DFT results

NNi6Pd2, slab cut parallel to the (111) plane, thickness t ≈ 8 Å (ordered-cell indices), V substitution at the outermost Ni sites by r2SCAN -> electron work function 4.98 eV
Ta3NbCo12 [Cmmm] by r2SCAN -> DOS within ~0.4 eV of EF 0.824 states/eV per atom